formula	space group	case	theory	remark	result
tetragonal Na6AsPSe8	No. 81	(001)-plane biaxial strain: -1.5%	DFT-PBE	-	volume 25.1 Å³/atom
CdZn3O4	P3m1	-	MACE-MPA-0 (machine-learned potential)	without LO-TO splitting	highest zone-center phonon 543 cm-1